First-principles data

| compound | space group | case | functional | remark | specific surface energy [J/m^2] |
|---|---|---|---|---|---|
| LaPbO2Cl | P21/m | (010) surface, 8.2 Å film | SCAN | doubtful: it includes the strain energy of another functional's geometry | 0.60 |
| (10-11) intermetallic Ta12Cr surface | R-3m, no. 166 | 4.6 Å thick | PBEsol | - | 2.63 |
| (100) intermetallic TiPt8 surface | I4/mmm, no. 139 | 4.1 Å thick | r²SCAN | - | 2.37 |
| (11-20) intermetallic Pt2PdNi3 surface | P3m1, no. 156 | 5.3 Å thick | EAM (force field) | - | 2.14 |